According to DFT-r2SCAN, Pd2AgSb in P4/mmm has a K_0 of 130 GPa.
According to PET-OMat-S (machine-learned potential), FeGa5Ni4 in P4/mmm, #123 has a K_0 of 155 GPa.
According to DFT-PBEsol, WNi2 in C2/m has a K_0 of 272 GPa.
At the DFT-PBEsol level, Al3Ge2O14Sr3Ta in P321, #150 shows a K_0 of 100 GPa.
According to rVV10, C6H18N8O6Se2 in P-1 has a K_0 of 23 GPa.
According to SevenNet-0 (machine-learned potential), ZnY2SiN4 in I-42m has a K_0 of 122 GPa.
At the DFT-PBEsol level, LaYNi4Si4 in Cmmm shows a K_0 of 140 GPa.
At the DFT-HSE06 level, Ca3BeN2O in P4/mmm shows a K_0 of 98 GPa.
According to DFT-r2SCAN, Co2MnPt9 in P4/mmm, #123 has a K_0 of 239 GPa.
At the GAM level, ordered Mg0.25Cd0.5Zn0.25Te in P-42m, #111 shows a K_0 of 31 GPa.
According to PET-OMat-S (machine-learned potential), Fe3Nb2Sn2 in R3m, #160 has a K_0 of 168 GPa.
At the PET-OMat-S (machine-learned potential) level, InGa6As3Sb4 in R3m shows a K_0 of 47 GPa.
At the PET-MAD-S 1.6 (machine-learned potential) level, In4NPSb2 in R3m, #160 shows a K_0 of 55 GPa.
According to MACE-MPA-0 (machine-learned potential), CdMg3Se4 in I-42m has a K_0 of 46 GPa.
According to MACE-MPA-0+D3(BJ) (machine-learned potential), CH8N4O4Se in P-1, #2 has a K_0 of 24 GPa.
According to EAM (force field), Co2Cu2Ni3 in R3m has a K_0 of 155 GPa.